* B2C2Mg (space group Pnnm), +3.6% shear strain between [010] and [001]: DFT (PBEsol) energy relative to the unstrained cell 2.355 meV/atom, shear stress 2.286 GPa
* AlInN4Sc2 (space group Cmmm): r2SCAN meta-GGA volume 11.0 Å³/atom